| crystal | symmetry | system | method | remark | result |
|---|---|---|---|---|---|
| Li2In2SeS3 | C2 | P substituting for S (site 2 of 2), 16.7% P | r2SCAN | - | total spin moment per cell 1 μ_B; maximum local spin moment 0.445 μ_B |
| SrCaSi | Pnma | As substituting for Si, 25% As | B3LYP | doubtful | total spin moment per cell 0.167 μ_B; maximum local spin moment 0.010 μ_B |
| beta-aluminum fluoride | - | neutral F vacancy defect (v_F) (site 4 of 4), 24-atom supercell | PBE | - | total spin moment per cell 1 μ_B; maximum local spin moment 0.100 μ_B |
| ordered Mg0.375Zn0.625O | #38 | neutral Zn vacancy defect (v_Zn) (site 3 of 3), 32-atom supercell | PBE | - | total spin moment per cell 2 μ_B; maximum local spin moment 0.364 μ_B |
| bcc iron | #229 | neutral interstitial N (N_i), 32-atom supercell | PBEsol | doubtful: two programs disagree under PBEsol | total spin moment per cell 67.4 μ_B; maximum local spin moment 2.228 μ_B |
| tetragonal yttrium oxychloride | #129 | neutral interstitial H (H_i), 24-atom supercell | PBEsol | doubtful | total spin moment per cell 0.001 μ_B; maximum local spin moment 0.000 μ_B |
| ordered Ge1.5Si1.5N4 | #6 | neutral N vacancy defect (v_N) (site 6 of 8), 28-atom supercell | PBE | doubtful | total spin moment per cell 0.169 μ_B; maximum local spin moment 0.036 μ_B |
| ordered Ge0.5Si2.5N4 | #82 | Ga dopant on a Si site (Ga_Si) (site 1 of 2), substituted fraction x = 1/10 | PBEsol | - | total spin moment per cell 0.968 μ_B; maximum local spin moment 0.068 μ_B |
| CaMgF4 | #65 | Li dopant on a Mg site (Li_Mg), substituted fraction x = 1/4 | revPBE+D3(BJ) | - | total spin moment per cell 1 μ_B; maximum local spin moment 0.187 μ_B |
| GeSi4 | Cm | neutral Si vacancy (site 7 of 8), 30-atom cell | MS2 | doubtful: the moment doesn't fit the electron count, so bands are partly filled on this k-mesh | total spin moment per cell 0.666 μ_B; maximum local spin moment 0.164 μ_B |
| Cs2BiSbO4 | #5 | N dopant on an O site (N_O) (next to 1 Sb), dopant: N, 6.25% | LDA | doubtful: it relaxed to a cell whose proportions differ from the given one's by over 8% | total spin moment per cell 1 μ_B; maximum local spin moment 0.426 μ_B |
| ordered AlSe0.5S0.5 | #187 | Br dopant on a Se site (Br_Se), substituted fraction x = 1/8 | HSE06 | doubtful | total spin moment per cell 0.500 μ_B; maximum local spin moment 0.025 μ_B |
| Bi2Sb2SeTe5 | Cm | neutral Bi vacancy (site 2 of 2), 30-atom cell | LDA | doubtful | total spin moment per cell 0.972 μ_B |
| CaBi2O4 | #74 | Si dopant on a Bi site (Si_Bi) (4-fold site), substituted fraction x = 1/8 | vdW-DF | doubtful | total spin moment per cell 0.004 μ_B; maximum local spin moment 0.001 μ_B |
| hexagonal sodium antimonide | #194 | neutral interstitial Cu (Cu_i), 24-atom supercell | PBEsol | doubtful: the moment doesn't fit the electron count, so bands are partly filled on this k-mesh | total spin moment per cell 0.702 μ_B; maximum local spin moment 0.011 μ_B |
| SiC2N4 | Pn-3m | B substituting for C, 1 in 8 | PBE | - | total spin moment per cell 0.982 μ_B; maximum local spin moment 0.237 μ_B |